{"formula": "near-interface O interstitial in Si2N2O/Si(001)", "case": "0.3 Å from interface 2 into the Si, q = 0: bonded to 2 Si, q = -2: bonded to 2 Si", "xc": "HSE06", "remark": "one site in one model; shallow levels aren't counted", "stable charge across the gap of Si [e]": 0.00}
{"formula": "an O vacancy with added Cl near the interface of HfO2/SiO2 on Si(001)", "case": "0.1 Å into the amorphous SiO2 from interface 1, the upper (001) face of Si against SiO2", "xc": "HSE06", "remark": "one site in one model; the passivant doesn't stay bonded at the defect; its depth differs with its charge", "net spin moment (charge state -1) [μB]": 0.00, "length of the Cl atom's shortest bond, to Hf (charge state -1) [Å]": 2.374, "intrinsic atomic orbital (IAO) charge of the Cl atom (charge state -1) [e]": -0.38}
{"formula": "amorphous In-Zn oxide (In:Zn = 2:1)", "case": "In atom (bonded to 6 O; 3.28 Å from the defect) at an O vacancy holding two H (charge +2; as one H on metal and a hydroxyl; the missing O was bonded to 4 In; nearest metals In at 1.9 Å, In at 2.4 Å, In at 2.5 Å, In at 2.9 Å and Zn at 3.5 Å)", "xc": "r2SCAN", "remark": "not checked against measurements; a learned potential made the glass; without the cell's charged background, about 0.2 eV higher per unit of positive charge; with the core hole its sign may differ", "initial-state In 1s binding-energy shift (relative to its element's mean in the defect-free film) [eV]": 0.06, "initial-state In 1s binding-energy shift (relative to the same atom without the defect) [eV]": 0.36}
{"formula": "Co at the Ir(111)/TaN(0001) coincidence interface with N-terminated WC-type TaN", "case": "lowest-energy interstitial site, 1 solute per 1.02 nm², 16:13 surface-cell coincidence, twist 13.9°, TaN strain 2.7% and 2.7%", "xc": "r2SCAN", "remark": "not checked against measurements; an idealized interface, with no sites tried inside the TaN", "segregation energy from a substitutional site in bulk Ir (negative if bound) [eV]": -0.58}